First-principles data

KBa3Ta4O12 (space group Im-3m) by r2SCAN => ρ × λ 18.0 10⁻¹⁶ Ω m², ρ0λ along the optimal transport axis 18.0 10⁻¹⁶ Ω m², ρλ along the worst axis 18.0 10⁻¹⁶ Ω m², majority-minus-minority spin polarisation of the current 0.00 %
YCl₂ (space group P6₃/mmc) by PBEsol => bulk modulus B 13 GPa